Computed values

Crystal; System; Functional; Remark; Result
isolated neutral Cr–Ag atom pair; lowest electronic state obtained, classical binary collision, repulsive part of the potential only, energy in the centre-of-mass frame; scalar-relativistic ωB97M-V; not checked against measurements; "transport cross-section σtr at E = 100 eV 4.10 Å²; transport cross-section σtr at E = 300 eV 2.51 Å²; transport cross-section σtr at E = 1000 eV 1.39 Å²; transport cross-section σtr at E = 3000 eV 0.733 Å²"
isolated neutral Kr–Ta atom pair; lowest electronic state obtained, classical binary collision, repulsive part of the potential only, energy in the centre-of-mass frame; scalar-relativistic LDA; not checked against measurements; "transport cross-section σtr at E = 100 eV 5.03 Å²; transport cross-section σtr at E = 300 eV 3.18 Å²; transport cross-section σtr at E = 1000 eV 1.77 Å²; transport cross-section σtr at E = 3000 eV 0.987 Å²"
isolated neutral Mo–Cd atom pair; lowest electronic state obtained, classical binary collision, repulsive part of the potential only, energy in the centre-of-mass frame; scalar-relativistic ωB97M-V; not checked against measurements; "transport cross-section σtr at E = 100 eV 5.12 Å²; transport cross-section σtr at E = 300 eV 3.20 Å²; transport cross-section σtr at E = 1000 eV 1.83 Å²; transport cross-section σtr at E = 3000 eV 0.995 Å²"
an isolated pair of neutral F and Ta atoms; lowest electronic state found, classical scattering by the repulsive part of the potential, by centre-of-mass energy; scalar-relativistic LDA; not checked against measurements; "transport cross-section σtr at E = 100 eV 2.85 Å²; transport cross-section σtr at E = 300 eV 1.79 Å²; transport cross-section σtr at E = 1000 eV 0.960 Å²; transport cross-section σtr at E = 3000 eV 0.474 Å²"
isolated neutral Ag–Sb atom pair; lowest electronic state obtained, classical binary collision, repulsive part of the potential only, energy in the centre-of-mass frame; scalar-relativistic ωB97M-V; not checked against measurements; "transport cross-section σtr at E = 100 eV 5.40 Å²; transport cross-section σtr at E = 300 eV 3.55 Å²; transport cross-section σtr at E = 1000 eV 1.99 Å²; transport cross-section σtr at E = 3000 eV 1.08 Å²"
isolated neutral S–Nb atom pair; lowest electronic state obtained, classical binary collision, repulsive part of the potential only, energy in the centre-of-mass frame; scalar-relativistic CCSD(T); not checked against measurements; "transport cross-section σtr at E = 100 eV 3.89 Å²; transport cross-section σtr at E = 300 eV 2.38 Å²; transport cross-section σtr at E = 1000 eV 1.17 Å²; transport cross-section σtr at E = 3000 eV 0.563 Å²"
isolated neutral Rb–Lu atom pair; lowest electronic state obtained, classical binary collision, repulsive part of the potential only, energy in the centre-of-mass frame; scalar-relativistic CCSD(T); not checked against measurements; "transport cross-section σtr at E = 100 eV 5.18 Å²; transport cross-section σtr at E = 300 eV 3.20 Å²; transport cross-section σtr at E = 1000 eV 1.78 Å²; transport cross-section σtr at E = 3000 eV 0.989 Å²"
isolated neutral Ti–Cs atom pair; lowest electronic state obtained, classical binary collision, repulsive part of the potential only, energy in the centre-of-mass frame; scalar-relativistic MP2; "not checked against measurements; less sure, as one determinant describes the pair poorly"; "transport cross-section σtr at E = 100 eV 4.88 Å²; transport cross-section σtr at E = 300 eV 2.95 Å²; transport cross-section σtr at E = 1000 eV 1.50 Å²; transport cross-section σtr at E = 3000 eV 0.766 Å²"
isolated neutral Mo–Tl atom pair; lowest electronic state obtained, classical binary collision, repulsive part of the potential only, energy in the centre-of-mass frame; scalar-relativistic PBE0; not checked against measurements; "transport cross-section σtr at E = 100 eV 5.65 Å²; transport cross-section σtr at E = 300 eV 3.59 Å²; transport cross-section σtr at E = 1000 eV 2.07 Å²; transport cross-section σtr at E = 3000 eV 1.16 Å²"
isolated neutral V–Se atom pair; lowest electronic state obtained, classical binary collision, repulsive part of the potential only, energy in the centre-of-mass frame; scalar-relativistic LDA; not checked against measurements; "transport cross-section σtr at E = 100 eV 3.78 Å²; transport cross-section σtr at E = 300 eV 2.33 Å²; transport cross-section σtr at E = 1000 eV 1.18 Å²; transport cross-section σtr at E = 3000 eV 0.591 Å²"
isolated neutral H–Xe atom pair; lowest electronic state obtained, classical binary collision, repulsive part of the potential only, energy in the centre-of-mass frame; scalar-relativistic ωB97M-V; not checked against measurements; "transport cross-section σtr at E = 100 eV 1.34 Å²; transport cross-section σtr at E = 300 eV 0.597 Å²; transport cross-section σtr at E = 1000 eV 0.216 Å²; transport cross-section σtr at E = 3000 eV 0.0699 Å²"
isolated neutral C–Ge atom pair; lowest electronic state obtained, classical binary collision, repulsive part of the potential only, energy in the centre-of-mass frame; scalar-relativistic Hartree-Fock; not checked against measurements; "transport cross-section σtr at E = 100 eV 2.20 Å²; transport cross-section σtr at E = 300 eV 1.19 Å²; transport cross-section σtr at E = 1000 eV 0.560 Å²; transport cross-section σtr at E = 3000 eV 0.234 Å²"
isolated neutral Ar–Rh atom pair; lowest electronic state obtained, classical binary collision, repulsive part of the potential only, energy in the centre-of-mass frame; scalar-relativistic CCSD(T); "not checked against measurements; less sure, as one determinant describes the pair poorly"; "transport cross-section σtr at E = 100 eV 3.85 Å²; transport cross-section σtr at E = 300 eV 2.39 Å²; transport cross-section σtr at E = 1000 eV 1.29 Å²; transport cross-section σtr at E = 3000 eV 0.629 Å²"
isolated neutral S–Sb atom pair; lowest electronic state obtained, classical binary collision, repulsive part of the potential only, energy in the centre-of-mass frame; scalar-relativistic PBE0; not checked against measurements; "transport cross-section σtr at E = 100 eV 4.31 Å²; transport cross-section σtr at E = 300 eV 2.55 Å²; transport cross-section σtr at E = 1000 eV 1.33 Å²; transport cross-section σtr at E = 3000 eV 0.638 Å²"
isolated neutral Cu–Sn atom pair; lowest electronic state obtained, classical binary collision, repulsive part of the potential only, energy in the centre-of-mass frame; scalar-relativistic LDA; not checked against measurements; "transport cross-section σtr at E = 100 eV 4.31 Å²; transport cross-section σtr at E = 300 eV 2.79 Å²; transport cross-section σtr at E = 1000 eV 1.52 Å²; transport cross-section σtr at E = 3000 eV 0.808 Å²"
an isolated pair of neutral P and Y atoms; lowest electronic state found, classical scattering by the repulsive part of the potential, by centre-of-mass energy; scalar-relativistic LDA; not checked against measurements; "transport cross-section σtr at E = 100 eV 3.91 Å²; transport cross-section σtr at E = 300 eV 2.32 Å²; transport cross-section σtr at E = 1000 eV 1.11 Å²; transport cross-section σtr at E = 3000 eV 0.526 Å²"
isolated neutral He–Cd atom pair; lowest electronic state obtained, classical binary collision, repulsive part of the potential only, energy in the centre-of-mass frame; scalar-relativistic CCSD(T); not checked against measurements; "transport cross-section σtr at E = 100 eV 1.68 Å²; transport cross-section σtr at E = 300 eV 0.830 Å²; transport cross-section σtr at E = 1000 eV 0.347 Å²; transport cross-section σtr at E = 3000 eV 0.127 Å²"
isolated neutral Ti–Hg atom pair; lowest electronic state obtained, classical binary collision, repulsive part of the potential only, energy in the centre-of-mass frame; scalar-relativistic MP2; not checked against measurements; transport cross-section σtr at E = 100 eV 4.60 Å²
isolated neutral C–Sr atom pair; lowest electronic state obtained, classical binary collision, repulsive part of the potential only, energy in the centre-of-mass frame; scalar-relativistic r2SCAN; not checked against measurements; "transport cross-section σtr at E = 100 eV 2.52 Å²; transport cross-section σtr at E = 300 eV 1.45 Å²; transport cross-section σtr at E = 1000 eV 0.655 Å²; transport cross-section σtr at E = 3000 eV 0.280 Å²"
an isolated pair of neutral Ru and Pd atoms; lowest electronic state found, classical scattering by the repulsive part of the potential, by centre-of-mass energy; scalar-relativistic MP2; "not checked against measurements; less sure, as one determinant describes the pair poorly"; "transport cross-section σtr at E = 100 eV 4.61 Å²; transport cross-section σtr at E = 300 eV 3.06 Å²; transport cross-section σtr at E = 1000 eV 1.81 Å²; transport cross-section σtr at E = 3000 eV 0.994 Å²"
isolated neutral Al–Ta atom pair; lowest electronic state obtained, classical binary collision, repulsive part of the potential only, energy in the centre-of-mass frame; scalar-relativistic CCSD(T); "not checked against measurements; less sure, as one determinant describes the pair poorly"; "transport cross-section σtr at E = 100 eV 3.91 Å²; transport cross-section σtr at E = 300 eV 2.34 Å²"
isolated neutral Be–Hf atom pair; lowest electronic state obtained, classical binary collision, repulsive part of the potential only, energy in the centre-of-mass frame; scalar-relativistic Hartree-Fock; not checked against measurements; "transport cross-section σtr at E = 100 eV 2.40 Å²; transport cross-section σtr at E = 300 eV 1.32 Å²; transport cross-section σtr at E = 1000 eV 0.612 Å²; transport cross-section σtr at E = 3000 eV 0.269 Å²"
an isolated pair of neutral Mn and Xe atoms; lowest electronic state found, classical scattering by the repulsive part of the potential, by centre-of-mass energy; scalar-relativistic LDA; not checked against measurements; "transport cross-section σtr at E = 100 eV 4.56 Å²; transport cross-section σtr at E = 300 eV 2.82 Å²; transport cross-section σtr at E = 1000 eV 1.50 Å²; transport cross-section σtr at E = 3000 eV 0.788 Å²"
isolated neutral Ti–Pb atom pair; lowest electronic state obtained, classical binary collision, repulsive part of the potential only, energy in the centre-of-mass frame; scalar-relativistic r2SCAN; not checked against measurements; "transport cross-section σtr at E = 100 eV 4.95 Å²; transport cross-section σtr at E = 300 eV 3.03 Å²; transport cross-section σtr at E = 1000 eV 1.63 Å²; transport cross-section σtr at E = 3000 eV 0.869 Å²"